DFT results

crystal & space group & theory & result \\
\hline
Tl2FeSnF6 & Pmmn & r²SCAN+U & mean spins with what they induce (Fe) 4 μB \\
orthorhombic Fe3Ga4Hf2 & Fmmm & DFT-r2SCAN & magnetisation 0.45 T; spin polarisation at Fermi level 26 % \\
FrSrSb & P4/nmm & r²SCAN+rVV10 & energy above hull 0.0 meV/atom; density 4.99 g/cm³; formation energy with spin-orbit coupling -0.978 eV/atom \\
triclinic C16H14N4OS & P-1 & r²SCAN+rVV10 & quadrupole coupling size (S) 36.7 MHz; highest NQR line (S) 20.9 MHz \\